Calculated properties

We ran GGA-PBEsol on LaLu₂Cu (P4mm) and found that its lowest optical phonon at the zone centre (negative if imaginary) is 64.86 cm⁻¹.
We ran GGA-PBEsol on Mg2OS (Pmmn) (at 4 GPa) and found that its lowest optical phonon at the zone centre (negative if imaginary) is 123.6 cm⁻¹, its mean lattice thermal conductivity at 300 K is 11.51 W/(m K) and its mean lattice thermal conductivity at 300 K with a single isotope of each element is 11.96 W/(m K).
We ran GGA-PBEsol on LuMgNO (P4/mmm) (+3% biaxial strain in the (110) plane, other dimensions held) and found that its lowest optical phonon at the zone centre (negative if imaginary) is 33.05 cm⁻¹.
We ran r²SCAN on ZnTl₂ (I4/mcm) (remark: doubtful: it relaxed to a cell whose proportions differ from the given one's by over 8%) and found that its lowest optical phonon at the zone centre (negative if imaginary) is 25.91 cm⁻¹.
When TiVGe (P4/nmm) is calculated with HSE, the lowest optical phonon at the zone centre (negative if imaginary) is 131.4 cm⁻¹.
When TlTeH (P-1) (-0.8% biaxial strain in the (100) plane) is calculated with r2SCAN+rVV10 (remark: doubtful: the result may have an error that comes from the set-up or the analysis), the lowest optical phonon at the zone centre (negative if imaginary) is -56.30 cm⁻¹.
When CrB-type scandium monosilicide is calculated with HSE, the lowest optical phonon at the zone centre (negative if imaginary) is 192.4 cm⁻¹.
When AgGaSSe (C2/m) is calculated with r2SCAN+rVV10, the lowest optical phonon at the zone centre (negative if imaginary) is 18.74 cm⁻¹.
We ran SevenNet-l3i5+D3(BJ) (machine-learned potential) on NaInSiO4 (I-4) and found that its lowest optical phonon at the zone centre (negative if imaginary) is 132.5 cm⁻¹.
When Sc3GaN4 (I4/mmm) (at 2.5 GPa) is calculated with PET-OMat-S+D3(BJ) (machine-learned potential), the lowest optical phonon at the zone centre (negative if imaginary) is 111.7 cm⁻¹.
We ran GGA-PBEsol on MnRuRhGe (F4̄3m) and found that its lowest optical phonon at the zone centre (negative if imaginary) is 191.7 cm⁻¹.
When ScGe2 (Cmcm) (+2% biaxial strain in the (001) plane) is calculated with r²SCAN, the lowest optical phonon at the zone centre (negative if imaginary) is 80.89 cm⁻¹.